First-principles data

## water-induced Al–N bond scission in aqueous Al(OH)$_2$(H$_2$O)-NHAl(OH)$_2$(H$_2$O) (a molecular model of AlN), 3 further explicit waters, in pure water, hydrolysis
LC-ωPBE-D3(BJ)/SMD//B3LYP-D4 results
remark: this method missed its lab check; includes the metal's uptake of water; the metal may hold too few waters; forms with a further bridge, which can be much lower, were left out
Gibbs energy of the transition state relative to the separated reactants (Al-N breaks, 25 °C): 48.2 kJ/mol

## β-Si3N4(0001) with 6.0 NH2 and 6.0 NH per nm², band of the wag of NH2 bonded to Hf and Si (the 3rd highest in wavenumber of 3 such; one mode per cell) at the reacting site before the step N-HfCl3* + N2H4 → N-HfCl2(NHNH2)* + HCl (earlier: HfCl4 binds at N-H and loses Cl as HCl), 1.5 nm² cell
PBEsol results
remark: such values missed their lab check in r2SCAN+rVV10; less sure, as it couples to atoms that were held
harmonic wavenumber: 701 cm-1

## TaIr (space group Pmma)
HSE06 results
remark: not checked against measurements; the lattice has imaginary phonons at 295 K in one or more functionals
Fermi surface area summed over both spins: 33.7 Å⁻²
mean Fermi velocity: 6.09 ×10⁵ m/s
density of states at the Fermi level: 0.606 states/(eV atom)

## reaction ZrF$_4$* + SiH$_3$* → ZrF$_3$* + SiH$_3$F* on Si-terminated ZrSi$_2$(021) (axes c < a < b)
r2SCAN+rVV10//rev-vdW-DF2 results
remark: this method puts whole depositions too far uphill
reaction energy (each species adsorbed separately): 0.97 eV

## amorphous SiOₓ with x = 1.75 (modelled as Si40O70), reaction Si-O + HBr → Si-Br + H-O of one molecule with one Si-O bond, lowest found in a search over such bonds
r2SCAN on r2SCAN+rVV10 geometries results
remark: barely checked against measurements; the glass is a bond-switching model; probably about 0.2 eV too low, to judge by coupled cluster on molecules
transition-state energy (relative to the free gas and the empty glass): 0.63 eV

## the aqueous reaction Si(NH2)3(OSi(OH)3) + H2O → Si(OH)(NH2)3 + Si(OH)4, undissociated molecules at 1 mol/L in pure water, no explicit solvent
ωB97M-V/C-PCM//B3LYP-D4 results
remark: checked against only a few measurements
Gibbs energy of reaction at 25 °C: 5.4 kJ/mol

## Co(0001) (clean surface), N atom (in C6H18N3Ti; bonded to 2 C and Ti, and to Co of the surface) of the adsorbed product of the step Ti(NMe2)4 → Ti(NMe2)3* + NMe2*, coverage 1.19 per nm²
RPBE ΔSCF on r2SCAN+rVV10 geometries results
remark: not checked against measurements; the product may have lower forms
core-level N 1s binding-energy shift (relative to N bonded to 2 C and Ti in gaseous Ti(NMe2)4, after adding the adsorbate-free surface's work function): 0.34 eV

## Si(100)-(2×1) with two F atoms per dimer, one at each end, C atom (in C6H18N3Ti; bonded to 3 H and N; one of 6 alike) of reacted Ti(NMe2)4 (split into C6H18FN3Ti (with F from the slab, with no bond to the surface) and C2H6N (on Si)), coverage 0.85 per nm²
PBEsol ΔSCF on r2SCAN+rVV10 geometries results
remark: not checked against measurements; other products may be lower
core-level C 1s binding-energy shift (relative to C bonded to 3 H and N in gaseous Ti(NMe2)4, a mean over 8 such atoms): 0.59 eV

## Ru(0001) (clean), band of the symmetric Pt-C stretch of CH3 bonded to Pt (one mode per cell) at the reacting site after the step Pt(MeCp)Me3 → C9H15Pt* + H* (Pt(MeCp)Me3 dissociates at a C-H bond of the ring's methyl), 1.0 nm² cell
rev-vdW-DF2 results
remark: such values missed their lab check in r2SCAN+rVV10; the product may have lower forms
harmonic wavenumber: 555 cm-1

## cubic ordered ZnSe$_{0.25}$S$_{0.75}$ (space group P$\bar{4}$3m), Nb$_{\mathrm{Zn}}$ center, an ordered alloy
r2SCAN results
remark: the spin is unsure
unpaired electrons (charge +3): 0.0
unpaired electrons (charge +2): 1
unpaired electrons (charge +1): 2
unpaired electrons (charge 0): 3
local moment on the Nb atom (charge +2, in its PAW sphere): 0.74 μB
local moment on the Nb atom (charge +1, in its PAW sphere): 1.43 μB

## F at the grain boundary of a Σ3 (112)[1$\bar{1}$0] symmetric tilt bicrystal of fcc Al, substituting for Al, 1.28 solute atoms per nm²
PBEsol + Landauer transport results
remark: the same calculation in r2SCAN missed its lab check on pure metals' clean boundaries; may not be converged
specific resistance added to the clean boundary's: 0.072 fΩ m²
specific resistance: 0.368 fΩ m²
mean electron reflection probability: 35.5 %
Landauer conductance per area: 0.9637 ×10¹⁵ S/m²

## zinc-blende CdS (space group F-43m), Gd on Cd's site
r2SCAN with HSE06 band edges results
remark: a further charge may be stable; this method missed its lab check
highest stable charge: 1 e
lowest stable charge: 0.00 e

## monoclinic tungstic oxide (space group P2$_1$/c), Pd$_{\mathrm{W}}$ center
DD-RSH-CAM results
remark: the carriers may be the host's own; a charge may not be stable
highest stable charge: 2 e

## zinc-blende ZnS, K at the Zn position
HSE06 results
distance from the K atom to its nearest neighbour, S (charge +1): 2.88 Å
displacement of the K atom from the lattice site (charge +1): 1.09 Å
distance from the K atom to its nearest neighbour, S (charge -1): 2.70 Å
displacement of the K atom from the lattice site (charge -1): 0.30 Å

## an O vacancy with added 2 F near the interface of amorphous Al2O3 on SnO(001), 2.7 Å into the SnO from interface 1
r2SCAN+rVV10 results
remark: one site in one model; includes a wider rearrangement of the stack; a lower state of another sort isn't counted; its depth differs with its charge; not checked against measurements
binding energy (positive if bound) relative to 2 free F atoms (Fermi level at the VBM of SnO): 9.37 eV
binding energy (positive if bound) relative to 2 free F atoms (Fermi level at mid-gap of SnO): 9.37 eV
binding energy (positive if bound) relative to 2 free F atoms (Fermi level at the CBM of SnO): 9.37 eV

## O vacancy near the interface of amorphous Al$_2$O$_3$ on monolayer MoS$_2$, 2.1 Å into the amorphous Al2O3 from interface 1, total charge +1, reaction: H in the O vacancy → the vacancy + H on a nearby anion
HISS results
remark: one path at one site in one model; an end point may not be fully relaxed; may include a change elsewhere in the stack; not checked against measurements
forward barrier: 2.52 eV
reverse barrier: 1.68 eV
reaction energy (final less initial state): 0.85 eV

## interstitial H in amorphous In-Sn-Zn oxide (In:Sn:Zn = 3:1:2), mean over sites
HSE06 (relaxed in HSE06) results
remark: a learned potential made the glass; not checked against measurements; only 6 of 18 sites gave a value; in r2SCAN it would probably ionise first at some sites; a larger cell would probably lower r2SCAN's barrier at most sites
lowest single-hop barrier (charge -1, from H on metal to a hydroxyl): 0.84 eV

## gaseous Mo(NH2)3, name: triamidomolybdenum
binary-encounter-Bethe (BEB) theory on G0W0 levels//ωB97X-D3(BJ) results
remark: not checked against measurements
peak total electron-impact ionization cross section: 15.5 Å²
electron energy at the peak of the ionization cross section: 72 eV

## rhombohedral IGZO (space group R3m), F$_{\mathrm{i}}$ center, ordered model, charge -1, no free-carrier scattering, 1e20 defects/cm³
PBEsol (partly with r2SCAN force constants) + T-matrix and Boltzmann transport results
remark: the same calculation in r2SCAN missed its lab check on dopants that give free carriers; the defect's scattering is probably a little low; the real, disordered material conducts heat much less well
lattice thermal conductivity at 300 K (along c): 15.1 W/(m K)

## Cl diffusion along the coincidence interface of Cu(001) with TiN(001), matched at 13:9 surface cells, rotated by 33.7°, TiN strained by 1.5% and 1.5%
r2SCAN results
remark: this method missed its lab check; an idealized interface; may depend on the cell's width
migration barrier of the Cl interstitial or interstitialcy (along [110]): 1.23 eV
migration barrier of the Cl interstitial or interstitialcy (along [-110]): 1.23 eV

## α-Ga2O3 (R-3c) with Cl on 2.08% of the O sites (1.3×10²¹ cm⁻³), periodic array of neutral dopants, at the undoped r2SCAN lattice, no spin-orbit coupling
HSE06 on r2SCAN geometries results
remark: this method missed its lab check
optical effective mass (undoped host with as many electrons in rigid bands): 0.422 m_e
unscreened plasma energy (undoped host with as many electrons in rigid bands): 2.06 eV

## heavily doped GaAs (F-43m) with 3.12% substitution of Ga by B ([B] = 6.9×10²⁰ cm⁻³), periodic array of neutral dopants, at the undoped r2SCAN lattice, no spin-orbit coupling
LAK on r2SCAN geometries results
remark: not checked against measurements
dopant scattering potential for electrons (rms matrix element times cell volume, between states 0.96 Å⁻¹ apart and 0.42 eV from the band edge): 97 eV Å³

## added carbon atom in amorphous W$_{64}$B$_{20}$N$_{16}$, in one cell, at the highest saddle of the easiest endless path, with nearby atoms B 1.68, W 2.02, W 2.08, W 2.22, W 2.35 Å away, without zero-point energy
RPBE on rescaled r2SCAN geometries results
remark: not checked against measurements; for H in metallic glasses such barriers are mostly above the measured ones; a learned potential made the glass
activation energy of permeation (per atom, from diamond): 2.38 eV

## O migration at Cu(111) (toward the bulk), the most weakly bound atom of an adsorbed layer of 5.9 O atoms/nm² (3 per cell), with the others left on the surface, from its most stable site up to 2.15 Å deep to that 2.15 to 4.3 Å deep
RPBE on rescaled rev-vdW-DF2 geometries results
remark: not checked against measurements; a host atom moved far off its site; the saddle leads to a state with another adatom moved
overall barrier (without zero-point energy): 0.91 eV

## step MoF$_6$* + Al* → MoF$_5$* + AlF* on Mo(110) with a preadsorbed Al coverage of 14.3 nm⁻², 1.12 nm² cell
harmonic transition-state theory on RPBE//rev-vdW-DF2 results
remark: an adsorbed state may be short-lived; the path may rise further; only an estimate, as no saddle converged; may be too fast, as any rise to the separated fragments isn't counted
log10 of the forward rate constant in s⁻¹ (200 °C, per site at unit coverages): 6.2
log10 of the forward rate constant in s⁻¹ (300 °C, per site at unit coverages): 7.1
log10 of the forward rate constant in s⁻¹ (400 °C, per site at unit coverages): 7.8

## HfZrO4 (space group P-1), Cu on Hf's site, an ordered alloy
r2SCAN results
remark: this charge state isn't settled
distance from the Cu atom to its nearest neighbour, O (charge +3): 1.82 Å
displacement of the Cu atom from the lattice site (charge +3): 0.64 Å

## A-type lanthanum(III) oxide, N$_{\mathrm{O}}$–N$_{\mathrm{O}}$, charge +1, spin 1/2, on the O site with 6 La at a mean 2.73 Å and the O site with 4 La at a mean 2.39 Å, about Cs symmetry, nucleus: La with 6 O at 2.33 to 2.73 Å and 1 N at 2.91 Å, 2.91 Å from the atom with the most spin, mean of 2 alike
PBEsol on HSE06 geometries results
remark: this charge is never the stable one
net spin on the atom (in its Voronoi cell): 0.009 electrons

## amorphous In-Ga-Zn-O (In:Ga:Zn = 5:1:6), Zn atom (bonded to 4 O; 3.80 Å from the defect) at interstitial H (charge -1; as a hydroxyl; nearest metals Zn at 2.4 Å, In at 2.4 Å, Zn at 2.4 Å, In at 2.5 Å and Zn at 2.9 Å)
LAK on r2SCAN geometries results
remark: such values missed their lab check; a learned potential made the glass; the structure isn't a minimum in HSE06; it may ionize in a larger cell; metals trap two of the electrons, and in HSE06 such forms are almost never as stable as charge +1
quadrupole coupling C_Q of ⁶⁷Zn: -23.2 MHz

## gaseous SrCp2, name: bis(cyclopentadienyl)strontium
CCSD(T)//ωB97X-D3(BJ) results
remark: not checked against measurements
vertical ionization energy: 7.93 eV
adiabatic ionization energy: 7.50 eV
adiabatic electron affinity: 0.37 eV
anion vertical detachment energy: 0.49 eV

## the reactant complex of the gas-phase insertion MoH2(EtCp)2 + SiH2 → MoH(EtCp)2(SiH3), singlet
ωB97X-D3(BJ) results
Mo-H distance (bond that the reaction breaks): 1.73 Å
Mo-H Mayer bond order (bond that the reaction breaks): 0.58
Mo-Si distance (bond that the reaction forms): 2.92 Å
Mo-Si Mayer bond order (bond that the reaction forms): 0.48
Si-H distance (bond that the reaction forms): 1.82 Å
Si-H Mayer bond order (bond that the reaction forms): 0.34

## otherwise clean GaN(10$\bar{1}$0) with one Si atom in the nearest like top site that isn't bonded to the site, reaction NH3(g) + CH3* → NH2* + CH4(g) (exchange with a surface group; the molecule's H atom bonds to the surface group's C atom, and the rest of the molecule stays on the surface) at a surface Ga atom, a neighbouring N bears H, 1.32 nm² cell
transition-state theory on r2SCAN+rVV10 results
remark: not checked against measurements; a barrierless path may exist; its electronic state is in doubt
log10 of the rate of crossing the barrier in s⁻¹ (from the gas at 1 Torr, per free site, 1100 °C): 4.8
log10 of the rate constant of crossing the barrier in s⁻¹ (from the adsorbed state, 700 °C): 8.2
log10 of the rate constant of crossing the barrier in s⁻¹ (from the adsorbed state, 900 °C): 9.1
log10 of the rate constant of crossing the barrier in s⁻¹ (from the adsorbed state, 1100 °C): 9.7

## Sn(NMe2)4 adsorbed on hydroxylated rutile SnO2(110), with 4.7 terminal OH and 4.7 bridging OH per nm², coverage 0.78 per nm², reacted: SnC8H25N4 (with H from the surface, on O)
rev-vdW-DF2//r2SCAN+rVV10 results
remark: not checked against measurements; depends on the slab's thickness; other products may be lower
reactive adsorption energy from the gas (negative if exothermic): -1.63 eV